Calculated properties

Q: What does binary-encounter-Bethe (BEB) theory on G0W0 levels//ωB97X-D3(BJ) give for gaseous TiF2Cl (name: chlorodifluorotitanium) (remark: not checked against measurements)?
A: The total electron-impact ionization cross section Q_ion(10 eV) is 0.00764 Å², the total electron-impact ionization cross section Q_ion(12 eV) is 0.0764 Å², the total electron-impact ionization cross section Q_ion(15 eV) is 0.742 Å², the total electron-impact ionization cross section Q_ion(20 eV) is 2.61 Å², the total electron-impact ionization cross section Q_ion(30 eV) is 5.38 Å² and the total electron-impact ionization cross section Q_ion(50 eV) is 7.87 Å².